4H-SiC, Pt$_{i}$, 4H polytype, charge +1, spin 1/2, about C1 symmetry, nucleus: Si with 3 C at 1.79 to 2.03 Å and 1 Pt at 2.14 Å, 2.95 Å from the atom with the most spin by r2SCAN on HSE06 geometries (remark: the isotropic part lacks core polarization) → Fermi-contact hyperfine coupling a for silicon-29 -46.9 MHz, anisotropic HF interaction constant b for ²⁹Si (defined by A∥ = a + 2b) -2.92 MHz